First-principles data

near-interfacial O vacancy in the am-Al2O3/SnO(001) heterostructure, 2.8-Å depth into SnO relative to interface 2, bonded to 4 Sn atoms by r²SCAN+rVV10 (remark: one site in one model; one charge is only metastable; the same calculation in HSE06 missed its lab check) -> +1/0 trap level above the SnO valence band edge -0.19 eV